Calculated properties

Q: What does r2SCAN give for P_O in O3-LiCrO2 (1 in 14) (remark: not the ground state)?
A: The cell parameter a is 2.965 angstrom, the lattice constant c is 14.62 angstrom, the mean distance between the dopant and its 6 nearest neighbours is 2.302 angstrom and the ΔV_atom/V_atom is 5.626 %.